DFT results

WSiC₂ (space group P4̄m2) was studied in DFT (r2SCAN), where its enthalpy of formation equals 0.42 eV/atom.

Within DFT-PBEsol, Pb3Zr2O7 (space group I4/mmm) is found to have an enthalpy of formation of -2.22 eV/atom.

Within DFT-PBEsol, a two-dimensional crystal of ReSSe is found to have an enthalpy of formation of -0.33 eV/atom.

GePb3C3Sn (space group P3m1) was studied in DFT (r2SCAN) (remark: doubtful: it includes the strain energy of another functional's geometry), where its enthalpy of formation equals 1.12 eV/atom.

Hg₃S₂Se (space group R3) was studied in DFT-PBE (remark: doubtful: it includes the strain energy of another functional's geometry), where its enthalpy of formation equals -0.20 eV/atom.

Within LAK, HfRbCsF₆ (space group P3m1) (remark: doubtful: it includes the strain energy of another functional's geometry) is found to have an enthalpy of formation of -3.83 eV/atom.

Within DFT-PBEsol, TaScSn₂O₆ (space group Fm3̄m) is found to have an enthalpy of formation of -2.34 eV/atom.

Within SevenNet-0 (machine-learned potential), AlGaIn₂S₆ (space group Cm) is found to have an enthalpy of formation of -0.66 eV/atom.